We ran DFT-r2SCAN on TiMgRb3Br9 (P-31m, #162) and found that its magnetic moment is 0.00 Bohr magnetons per atom. When Y5Ge6 (Cmmm, #65) is calculated with DFT-r2SCAN, the second-highest principal plasma energy divided by the highest is 0.53, the solar absorptance of a flat surface is 48 %, the visible light transmittance of a film 10 nm thick is 29 %, the localized surface plasmon resonance quality factor −ε1/ε2 at 633 nm is 0.00, the optical reflectivity at a wavelength of 633 nm is 46 % and the ΔR between polarizations at 633 nm is 6 points. We ran r²SCAN+U on a (100)-oriented surface of Ni2Tl2O7 (Imma, #74) (nonmagnetic calculation) and found that its work function φ is 5.17 eV. We ran DFT-r2SCAN on beta-lithium orthotantalate (C2/c, #15) and found that its bulk modulus B is 102 GPa. We ran r²SCAN+rVV10 on Bi3Ba (Pm-3m, #221) and found that its formation energy from the elements is -0.56 eV/atom. We ran DFT-r2SCAN on Be2CuNi (Fm-3m, #225) (spin-orbit: if heavy) and found that its minimum over directions of the phonon-limited resistivity ρ at 300 K (r2SCAN, with SOC correction if any) is 5.33 micro-ohm cm, its maximum-to-minimum directional resistivity ratio from r2SCAN with any spin-orbit coupling correction is 1.00, its ρph(77 K) from Ziman's formula (r2SCAN, with any SOC correction) is 0.60 micro-ohm cm, its phonon-limited TCR at 300 K (r2SCAN, including any SOC correction) is 0.412 % per K, its Drude momentum relaxation time of electrons at 300 K in r2SCAN, with any spin-orbit coupling correction included is 12.5 fs and its plasma frequency ωp (r²SCAN, with any spin-orbit correction) is 8.56 eV. We ran DFT-r2SCAN on Nb4TaTi2 (R-3m, #166) and found that its magnetic moment is 0.22 Bohr magnetons per atom. When Ag2PbTe2 (P-3m1) is calculated with DFT-r2SCAN, the bulk modulus B is 48 GPa.